Calculations on Cd3SSe2 (Cmc2_1) with MACE-MPA-0+D3(BJ) (machine-learned potential) yield a heat of formation of -0.61 eV per atom. Calculations on Sn3Si (I-42d) with LAK (remark: doubtful: it includes the strain energy of another functional's geometry) yield a heat of formation of 0.51 eV per atom.